Simulation summary

Q: What does DD-PBE0 on HSE06 geometries give for the Al_Zr-W_Hf complex in ordered Hf0.5Zr0.5O2 [Pc] (polar orthorhombic phase, Hf and Zr in alternate (001) planes, charge +2, spin 1/2, about C1 symmetry, nucleus: W with 7 O at 1.83 to 2.20 Å, part of the defect, 3.27 Å from the atom with the most spin) (remark: transition-metal guests' couplings missed their lab check; the isotropic part lacks core polarization)?
A: The anisotropic ¹⁸³W hyperfine coupling constant b (A∥ = a + 2b) is 0.20 MHz.